First-principles data

According to r2SCAN+rVV10, the removal of one surface atom as SiF(g) on Si(100) 2×1 with both atoms of every dimer bearing one Cl, and F in place of 3.4 Cl per nm² (1.18 nm² cell) (remark: not checked against measurements; an upper bound) has a removal energy (at the easiest site found, with any ligands taken from the surface) of 6.11 eV. At the RPBE//r2SCAN+rVV10 level, the removal of one surface atom as SiF(g) on Si0.5Ge0.5(100)-(2×1), with one H on each dimer atom, after replacing 1.6 H per nm² by F (1.23 nm² cell) (remark: not checked against measurements; an upper bound; one random arrangement of the alloy) shows a removal energy (at the easiest site found, with any ligands taken from the surface) of 4.53 eV. At the r2SCAN+rVV10 level, the removal of one surface atom as CuF(g) on copper (110) surface, bare before adsorption, with 5.6 × 10¹⁴ F atoms/cm² adsorbed (0.72 nm² cell) (remark: not checked against measurements; an upper bound) shows a removal energy (at the easiest site found, with any ligands taken from the surface) of 4.34 eV.